Simulation summary

When Cr5Pt3 (Cmmm) is calculated with BEEF-vdW, the DOS within ~0.4 eV of EF is 1.341 states/eV per atom, the spin polarisation near the Fermi level is 2.88 % and the maximum site-projected spin moment is 0.123 Bohr magnetons. When substitutional N on the C site (N_C) (next to 3 Si and 1 Ti) in trigonal C5NbSi2Ti2 (No. 156) (1/15 substitution) is calculated with HISS, the DOS within ~0.4 eV of EF is 0.249 states/eV per atom. We ran PET-OMat-S (machine-learned potential) on a neutral As self-interstitial (As_i) in monoclinic As2Ga3InN2 (No. 6) (32-atom supercell, elemental reference states) and found that its energy of formation is 1.24 eV. We ran HSE06 on rhombohedral Ag2Al2Cu (No. 160) (remark: doubtful: it includes the strain energy of another functional's geometry) and found that its E_f is -0.02 eV/atom. We ran vdW-DF3-opt1 on hexagonal FeHf3Sn2Zr3 (No. 189) and found that its calculated band gap Eg is 0.00 eV. When substitutional Re on the Mn site (Re_Mn) (site 2 of 3) in tetragonal Al4Mn5Ta (No. 123) (1/20 substitution) is calculated with r2SCAN+rVV10, the DOS within ~0.4 eV of EF is 0.602 states/eV per atom, the spin polarisation near the Fermi level is -24.67 %, the total spin magnetic moment of the cell is 50.95 Bohr magnetons and the maximum site-projected spin moment is 3.348 Bohr magnetons. We ran HSE06 on Nb substituting for Sn in Ba3Sn2O7 (I4/mmm) (1 in 4) and found that its calculated widest gap in the density of states around EF is 3.164 eV, its calculated HOMO-LUMO gap is 0.151 eV, its total spin magnetic moment of the cell is 1 Bohr magnetons and its maximum site-projected spin moment is 0.532 Bohr magnetons. When the (111) face of ceria (CeO2) (6.2 Å thick) is calculated with HSE06, the mean distance to the closest neighbouring atom is 2.279 Å, the film thickness (nucleus to nucleus) is 4.560 Å and the min. internuclear distance is 2.256 Å. We ran vdW-DF-C09 on the (11-20) face of trigonal AlVW (No. 156) (6.5 Å thick) and found that its work function is 4.50 eV. We ran HSE12 on the (10-11) surface of Co2Al3 (R-3m) (7.1 Å film) and found that its magnetic moment is 0.66 Bohr magnetons per atom. When tetragonal Al2Cu4Y (No. 139) is calculated with PET-OMat-S (machine-learned potential), the frequency of the lowest Γ-point optical mode (negative values denote imaginary frequencies) is 109.5 1/cm. When neutral Ir on the Al site (Ir_Al) in tetragonal Al2InIr3 (No. 123) (24-atom supercell) is calculated with r2SCAN-L, the DOS within ~0.4 eV of EF is 0.369 states/eV per atom. When hexagonal CsPo (No. 194) is calculated with r²SCAN, the mean atomic volume is 55.7 Å^3/atom. When tetragonal NiTaTi2 (No. 123) is calculated with r²SCAN, the DOS within ~0.2 eV of EF is 0.822 states/eV per atom and the mean magnitude of the group velocity on the Fermi surface is 2.731 10⁵ m/s. We ran r²SCAN on substitutional Cr on the Pt site (Cr_Pt) in cubic N2Pt (No. 205) (1/8 substitution) and found that its unit-cell edge length a is 4.830 Å, its average nearest-neighbor distance at the 6-coordinate dopant site is 2.078 Å and its lattice volume change on a per-atom basis is 0.124 %. We ran r²SCAN on hexagonal B2Ti and found that its DOS within ~0.2 eV of EF is 0.134 states/eV per atom.